DFT results

compound	space group	case	theory	remark	result
molybdenum diarsenide	C2/m	-	revTPSS	-	density of states N(E) averaged over approximately EF ± 0.2 eV 0.350 states/eV per atom
hexagonal close-packed titanium	-	-	GGA-PBEsol	-	density of states N(E) averaged over approximately EF ± 0.2 eV 1.127 states/eV per atom; average electron speed at the Fermi level 2.695 10⁵ m/s
WNb3	R-3m	on the lattice of WMo3	GGA-PBE	-	density of states N(E) averaged over approximately EF ± 0.2 eV 0.974 states/eV per atom; average electron speed at the Fermi level 6.251 10⁵ m/s
Ni3Pd	Fm-3m	at 4 GPa	DFT-LDA	-	density of states N(E) averaged over approximately EF ± 0.2 eV 1.850 states/eV per atom; electron spin polarization in an energy window around EF -46.22 %; maximum local spin moment 0.542 Bohr magnetons
NiCuIn	P63/mmc	-	r²SCAN	-	density of states N(E) averaged over approximately EF ± 0.2 eV 0.460 states/eV per atom
B27 titanium monosilicide	-	+1% uniaxial strain along [010]	DFT-LDA	-	density of states N(E) averaged over approximately EF ± 0.2 eV 0.283 states/eV per atom; energy difference ΔE with respect to the unstrained lattice 0.917 meV/atom; uniaxial tensile stress (negative in compression) 2.278 GPa
PtIrSi	F-43m	on the lattice of PtNiSi	r²SCAN	-	density of states N(E) averaged over approximately EF ± 0.2 eV 0.623 states/eV per atom; average electron speed at the Fermi level 4.025 10⁵ m/s
NaSbTe2	P4/mmm	-	r²SCAN	doubtful	density of states N(E) averaged over approximately EF ± 0.2 eV 0.214 states/eV per atom